Crystal	Space group	System	Method	Remark	Result
uncovered W(110) surface	-	reaction OMe* + H* → MeOH (ligand's removal by adsorbed hydrogen; following MeOH → OMe* + H*), 1.13 nm² simulation cell	transition-state theory on RPBE//r2SCAN+rVV10	not checked against measurements; the products lie above the transition state	log10(k/s⁻¹) at 100 °C -8.5; log10(k/s⁻¹) at 200 °C -3.8; log10(k/s⁻¹) at 300 °C -0.8; log10(k/s⁻¹) at 400 °C 1.4
bare a-InGaZnO₄	-	surface O atom (bonded to Ga, and to Si of the adsorbate; 0.2 Å below the adsorbate-free surface's top heavy atom) beside reacted SiH3(NiPr2) (split into C6H16NSi (on Ga and O) and H (on Zn)), surface concentration Γ = 0.86 nm⁻²	PBEsol ΔSCF on r2SCAN+rVV10 geometries	its lab check passed, but had no case like this; one small patch, and a learned potential made the glass; other products may be lower	EB(O 1s) (adsorbate-free surface E_vac = 0, calibrated to one experimental line) 537.21 eV; ΔBE(O 1s) vs. the substrate peak 1.12 eV
Ruddlesden-Popper-type Sr₂TiO₄ with 1 La and 1 Al substituting for Sr and Ti, respectively, per 4 formula units	-	lowest arrangement found, stress-free, space group Pmm2, the ideal Ruddlesden-Popper cell's axes a ≤ b	PBEsol on r2SCAN+rVV10 geometries	not checked against measurements	average BEC of Ti along a 6.53 e; average Z*bb(Ti) 6.53 e; mean Ti Born charge Z* parallel to the c axis 4.98 e; average BEC of Al along a 3.81 e; average Z*bb(Al) 3.81 e; mean Al Born charge Z* parallel to the c axis 3.04 e
orthorhombic Si₂Ti	Fddd	La_Si center, Δμi ≤ 0 and vacancy E_f ≥ 0 as the only bounds on the rich limits, no limits from other compounds	RPBE on r2SCAN geometries	not checked against measurements; may not be converged with the cell's size	solution energy of La under Ti-rich conditions, relative to bulk La 2.38 eV; solution energy of La under Si-rich conditions, relative to bulk La 3.16 eV
Ru(101̄1) slab with a SiH₃ adsorbate layer	-	periodic surface cell of 0.93 square nanometres	rev-vdW-DF2	at best metastable in rev-vdW-DF2	work function for an areal density of 1.1 adsorbates per nm² 4.97 eV; mean Bader charge per adsorbate at 1.1 per nm² 0.16 e; work function for an areal density of 2.2 adsorbates per nm² 4.78 eV; mean Bader charge per adsorbate at 2.2 per nm² 0.14 e; work function for an areal density of 3.2 adsorbates per nm² 4.58 eV; mean Bader charge per adsorbate at 3.2 per nm² 0.15 e
Si	-	v_Si-Hᵢ, lowest-energy structure taken separately for each charge	r²SCAN	-	trap level Et − Ev (+/0) 0.06 eV; pressure coefficient of ε(+1/0) − EV -31 meV/GPa; ∂(E_CBM − ε(+1/0))/∂P 13 meV/GPa
gas-phase dissociative electron attachment e⁻ + GaMe(vinyl) → Ga(vinyl)⁻ + CH3	-	-	ωB97M-V//ωB97X-D3(BJ)	not checked against measurements	thermodynamic threshold (T = 0 K) 1.36 eV
bare (110) face of NiAl	-	reaction MoO2Cl2 → MoO2Cl* + Cl*, 0.92 nm² periodic slab model	r2SCAN+rVV10	this method missed its lab check on barriers; a higher saddle may lie on the way	ΔETS (vs. separated reactants) -2.53 eV
H-covered Si(001)-2×1 with rebonded SB steps	-	reaction H* + H* → H2(g) (recombinative desorption) at two neighbouring rebonded atoms at a step's foot (Si-H and Ge-H), 4.73 nm² cell	r2SCAN+rVV10	-	zero-point vibrational energy correction to the barrier height -0.09 eV; ZPE(separated products) − ZPE(initial state) -0.15 eV
an adlayer of CH on Cu(111)	-	0.9 nm² cell	rev-vdW-DF2	-	average formation energy per adsorbate with respect to CH₄ and H₂ gases, 1.1 adsorbates/nm² 2.43 eV; average formation energy per adsorbate with respect to CH₄ and H₂ gases, 4.4 adsorbates/nm² 2.36 eV
SiCH₃(a) → CH₃(a) + Si(a) on the Mo(110) facet	-	-	rev-vdW-DF2	this method missed its lab check	activation energy from the adsorbed reactant 1.19 eV
amorphous multicomponent oxide with In, Ga and Zn cations in a mole ratio of 2:1:1	-	pristine, quenched model 2	HSE06 ΔSCF on r2SCAN geometries	such values missed their lab check; a learned potential made the glass	mean O 1s − In 3d core-level binding energy difference minus that of crystalline In₂O₃ 0.01 eV; change in the mean core-level separation Eb(O 1s) − Eb(Ga 2p) compared with the β-Ga₂O₃ crystal -0.30 eV; mean O 1s − Zn 2p core-level binding energy difference minus that of crystalline ZnO -0.39 eV
hydroxylated anatase TiO2(001), with 4.7 terminal OH per nm²	-	reaction O-H* + Ti(NMe2)4 → O-Ti(NMe2)3* + HNMe2 (first ligand exchange), 1.28 nm² cell	r2SCAN+rVV10	-	Ti-O bond length of the newly formed bond in the product 2.01 angstrom
amorphous In-Ga-Zn oxide (In:Ga:Zn = 5:1:6)	-	Zn atom (bonded to 5 O; 2.29 Å from the defect) at interstitial H (charge -1; as a hydroxyl; nearest metals Zn at 2.3 Å, Zn at 2.3 Å, Zn at 2.5 Å, In at 2.6 Å and Ga at 2.7 Å)	LAK on r2SCAN geometries	such values missed their lab check; a learned potential made the glass; it may ionize in a larger cell; metals trap two of the electrons, and in HSE06 such forms are almost never as stable as charge +1; includes a lasting rearrangement of the glass	⁶⁷Zn quadrupolar coupling constant C_Q -11.2 MHz
aqueous [Co(NCS)(H2O)5]⁺	-	octahedral, quartet, ligand bound by 1 N; ligand, in any protonation state: thiocyanate	ωB97M-V/SMD//B3LYP-D4 with 12 explicit outer waters	-	net intrinsic atomic orbital charge of the outer-sphere water molecules 0.44 e
loss of one H atom from adsorbed AlH(CH₃)Cl to the surface, forming Al(CH₃)Cl* and H*, on Al-terminated Al₃Ta(110)	-	-	optB88-vdW//rev-vdW-DF2	the same calculation in rev-vdW-DF2 missed its lab check; the top lies below the separated reactants or products	activation energy from the adsorbed reactant 0.48 eV; energy of the activated complex relative to the reactant in the gas phase -1.49 eV
SF₆ adsorbed on OH-terminated 4H-SiC(0001), with one OH on each top Si atom	-	undissociated, 1.02 molecules/nm²	rev-vdW-DF2//r2SCAN+rVV10	not checked against measurements; an idealized termination	binding energy to the surface (negative if bound) -0.17 eV
monoclinic HfO2(010) between Mo(110) electrodes	-	O atom (bonded to 4 Hf at 2.08 to 2.17 Å; 4.1 Å into the monoclinic HfO2(010) from the electrode's outer plane) in a stack	PBEsol ΔSCF on r2SCAN geometries	atoms' shifts narrowly missed their lab check; one small model of the interface; the shift's zero is unsure by a few tenths of an eV	O 1s peak shift towards higher binding energy from the average position in monoclinic HfO₂(010) at 3 to 5.5 Å from the metal surface 0.38 eV; initial-state part of ΔEB(O 1s) w.r.t. the mean EB of sites 3–5.5 Å from the metal in monoclinic HfO₂(010) 0.29 eV; final-state (screening) contribution to the O 1s binding energy shift with respect to the average in monoclinic HfO₂(010) at 3–5.5 Å from the metal 0.09 eV
β-Si3N4(0001) with 6.0 NH2 and 6.0 NH per nm²	-	etch step (*N)2(*NH)Si(NH2) + FNO(g) → (*N)2(*NH)SiF + NH2(NO)(g) (FNO replacing NH2), 1.50 nm² cell	RPBE//r2SCAN+rVV10	r2SCAN+rVV10 missed its lab check on barriers; a lower path may exist	E(TS) − E(adsorbed state) 1.13 eV; apparent activation barrier relative to the separated reactants 1.10 eV; barrier for the reverse step, starting from the adsorbed products 2.65 eV
gas-phase reaction Si(OCH3)3(CH2CH2CH3) + Si(NH2)4 → Si(NH2)3(NHSi(OCH3)2(CH2CH2CH3)) + CH3OH	-	second reactant: a molecular model of an amino group; surface modeled: silicon nitride	transition-state theory with Eckart tunneling on PW6B95-D3(BJ)//ωB97X-D3(BJ)	not checked against measurements	decadic logarithm of the reaction rate constant in cm³ per molecule per second at 100 °C in the high-pressure limit -31.5; decadic logarithm of the reaction rate constant in cm³ per molecule per second at 200 °C in the high-pressure limit -28.3; decadic logarithm of the reaction rate constant in cm³ per molecule per second at 300 °C in the high-pressure limit -26.3; decadic logarithm of the reaction rate constant in cm³ per molecule per second at 400 °C in the high-pressure limit -24.7
Hf adatom on free-standing 1L 1H-MoS₂ with a MoS6 nanopore (one Mo and all six S bonded to it absent)	-	-	RPBE on r2SCAN+rVV10 geometries	the same calculation in r2SCAN+rVV10 missed its lab check; may not be converged; the empty opening is metastable	energy at the top of the pass-through barrier, relative to the atom far from the sheet -7.80 eV; energy of the penetration transition state referenced to the adatom on the pristine sheet -5.86 eV
hydroxylated monoclinic ZrO2(-111), with 4.5 bridging OH per nm²	-	reaction MoCl5 → MoCl4* + Cl* at a full inhibitor layer of acetylacetone (enol) (bound by Hacac + OH* → C5H7O2* + H2O; 3.0 per nm²), 1.33 nm² cell	rev-vdW-DF2//r2SCAN+rVV10	not checked against measurements; an unconfirmed saddle	ΔETS (vs. separated reactants) 0.60 eV; shift of the transition-state energy by the inhibitor, inhibited less uninhibited surface, each at its best site 3.08 eV
alpha-quartz O₂Si	-	Mg_Si-Sn_Si, M_tot = 1 μ_B at q = -1, M_tot = 0 μ_B at q = -2, metastable state at q = -2	r²SCAN	such barriers missed their lab check, and real ones can be far lower	ΔEb for electron capture, q = -1 (classical, from potential energy curves along the configuration coordinate) 0.84 eV; ΔEb for e⁻ capture (Marcus), initial charge state -1 1.70 eV
gas-phase dissociative electron attachment e⁻ + GaCl2(OPh) → GaCl2 + OPh⁻	-	-	PBE0-D3(BJ)//ωB97X-D3(BJ)	not checked against measurements	thermodynamic threshold (T = 0 K) 0.59 eV